Calculated properties

crystal & case & functional & remark & C_Q (e²qQ/h) of ¹⁷O [MHz] \\
\hline
amorphous InGaZnO$_4$ quenched at 270 K/ps & O atom (bonded to 1 In, 1 Ga and 1 Zn at 1.83 to 2.13 Å), quenched structure 1, no defects & r2SCAN with semicore states & such values missed their lab check; a learned potential made the glass & 5.23 \\